| formula | symmetry | system | theory | remark | smallest-magnitude principal value of the ¹⁷O hyperfine tensor [MHz] | ¹⁷O A-tensor eigenvalue of intermediate magnitude [MHz] | oxygen-17 hyperfine interaction tensor eigenvalue farthest from zero [MHz] | core spin-polarisation contribution to A_iso(¹⁷O) [MHz] |
|---|---|---|---|---|---|---|---|---|
| monoclinic HfO2 | P21/c | Al on Hf's site next to Zr on Hf's site, charge 0, spin 1/2, about C1 symmetry, nucleus: O with 1 Al at 2.12 Å and 2 Hf at 2.29 Å, with the most spin | HSE06 hybrid DFT | a lower, rearranged state exists | 78.0 | 78.9 | -306 | 109 |
| monoclinic ZrO2 | P21/c | Ge–vacancy defect pair (GeZr–VO), charge -1, spin 1/2, on the O site with 3 Zr at a mean 2.09 Å, about C1 symmetry, nucleus: O with 3 Zr at 2.08 to 2.16 Å, 2.97 Å from the atom with the most spin | HSE06 hybrid DFT | - | -7.20 | -7.25 | -10.9 | 0.68 |